Calculated properties

formula & symmetry & system & theory & result \\
\hline
SnHgRb2Te4 & I-42m, #121 & - & an optimally tuned hybrid (PBE-based, with a spin-orbit correction) & theoretical smallest vertical gap minus fundamental gap at the optimally tuned hybrid level 0.52 eV \\
ordered Sb2Te2.5Se0.5 & P2/m, #10 & - & r2SCAN+rVV10 & theoretical electronic band gap of an unsupported layer 0.76 eV \\
PdLaAs & P63/mmc, #194 & - & PBEsol & elastic shear modulus 43 GPa; Young modulus 113 GPa \\
Mg17InAl11 & Cm & (110) surface & RPBE & E_ads(N) from RPBE -0.62 eV \\
YPt5Si & P4/mmm & (111) surface & r²SCAN & surface energy per unit area 1.87 J/m² \\
calcium magnesium tungstate & P21/c, #14 & - & r²SCAN & self-trapped electron level depth 1.53 eV; self-trapping energy of the electron polaron 0.54 eV \\
GaAuAg3 & Pnma, #62 & - & r²SCAN & E_form -0.04 eV/atom \\
Mg6TiO8 & Fm-3m & - & r2SCAN+U & density 3.56 g/cm^3; decomposition energy (negative if stable) 33 meV per atom \\